Computed values

With r2SCAN+rVV10, we obtain for a free-standing (110) film of 6 cation layers cut from rutile (P42/mnm) TiO2 (2×1 cell, bare, doped with 1 Ta for Ti and 1 N for O per 38 Å² cell, dopants in the second cation layer) (remark: not checked against measurements) an average effective coordination number of Ta of 5.6, a mean Ta bond distance of 1.976 Å, an average atoms-in-molecules (AIM) charge on tantalum of 2.88 e, a mean cation coordination number of N of 3, a mean N bond distance of 1.910 Å and an average atoms-in-molecules (AIM) charge on nitrogen of -1.41 e.